Calculated properties

Calculations on the reaction Si-O + HBr → Si-Br + H-O of one molecule with one Si-O bond in BPSG oxide with atomic ratios B/Si = 3/14 and P/Si = 2/14 (simulation cell Si<sub>28</sub>B<sub>6</sub>P<sub>4</sub>O<sub>75</sub>) (one typical bond, r = 1.63 Å, θ(Si–O–Si) = 141°, nearest neighbors of attacked Si: 4 O, of leaving O: 2 Si) with r2SCAN on r2SCAN+rVV10 geometries (remark: not checked against measurements; the glass is a bond-switching model) yield an energy of the pre-reaction complex relative to the gas-phase molecule and the bare glass of 0.25 eV.
With PBE0-D3(BJ) on r2SCAN+rVV10 geometries, we obtain for the reaction Si-Si + HBr → Si-Br + H-Si of one molecule with one Si-Si bond in SiOₓ (amorphous, x = 1.75, cell formula Si<sub>40</sub>O<sub>70</sub>) (reaction at one typical bond 2.38 Å long, with 3 O and 1 Si around the attacked silicon and 3 O and 1 Si around the outgoing one, whose remaining bonds lie 107°, 108° and 118° from the reacting bond) (remark: not checked against measurements; the glass is a bond-switching model) an energy of the pre-reaction complex relative to the gas-phase molecule and the bare glass of 0.10 eV.
With r2SCAN on r2SCAN+rVV10 geometries, we obtain for the reaction Ge-Ge + NH3 → Ge-NH2 + H-Ge of one molecule with one Ge-Ge bond in glassy GeSe (reaction at one typical bond 2.47 Å long, with 2 Se and 2 Ge around the attacked germanium and 2 Se and 2 Ge around the outgoing one, whose remaining bonds lie 91°, 102° and 151° from the reacting bond) (remark: not checked against measurements; a learned potential made the glass) an energy of the pre-reaction complex relative to the gas-phase molecule and the bare glass of 0.21 eV.
Calculations on the reaction Si-O + H2S → Si-SH + H-O of one molecule with one Si-O bond in glassy Si<sub>2</sub>N<sub>2</sub>O (for one representative 1.64 Å Si–O bond, attacked Si coordinated by 1 O and 3 N, leaving O by 2 Si, Si–O–Si angle 133°) with r2SCAN+rVV10 (remark: not checked against measurements; a learned potential made the glass; other bonds change too) yield an energy of the pre-reaction complex relative to the gas-phase molecule and the bare glass of 1.63 eV.